## P6/mmm YCu5(10-10) on Pnma NiGe(101)
r²SCAN+rVV10 results
work of separation per unit area: 2.82 J m-2
minimum interfacial distance: 2.29 Å
ΔΦ (YCu5 relative to NiGe): -1.55 eV

## Ga/GaAs(110) Schottky junction
r2SCAN meta-GGA results
specific interfacial energy: 0.67 J m-2

## tetragonal TaTe4(100)/cubic GaAs(110) stack
r²SCAN+rVV10 results
remark: this method failed a lab check: work of separation
work of separation per unit area: 0.40 J m-2

## In0.125Ga0.875Sb/GaSb on InAs0.625Sb0.375(001)
HSE06+SOC results
Ec(GaSb) - Ec(In0.125Ga0.875Sb): 0.073 eV
Ev(In0.125Ga0.875Sb) - Ev(GaSb): -0.030 eV
calculated band gap of In0.125Ga0.875Sb: 0.226 eV
calculated band gap of GaSb: 0.268 eV

## cubic GaP(110)/orthorhombic TlI(001) heterojunction
r²SCAN+rVV10 with HSE06 band edges results
Ev(GaP) - Ev(TlI): 0.69 eV

## tetragonal Cu2CdSnS4(001)/orthorhombic Cs2S(001) heterojunction
r²SCAN+rVV10 with HSE06 band edges results
Ev(Cu2CdSnS4) - Ev(Cs2S): 0.15 eV
Ec(Cu2CdSnS4) - Ec(Cs2S): -1.99 eV

## Er5Si3/Si(100) Schottky junction, with Ge segregated at the interface
r2SCAN meta-GGA results
specific interfacial energy: 0.39 J m-2

## CuAl2/InGaP2(001) Schottky junction
r2SCAN meta-GGA results
specific interfacial energy: 0.51 J m-2